Computed values

Q: What does r²SCAN+rVV10 give for a surface Mg atom (bonded to 5 O; 2.2 Å below the adsorbate-free surface's top heavy atom) beside intact adsorbed TiCl4 on bare MgO (100) substrate (surface concentration Γ = 0.71 nm⁻²) (remark: a bond of the surface opens)?
A: The smallest bonded Mg–O distance is 2.03 Å and the maximum Mg–O bond length is 2.07 Å.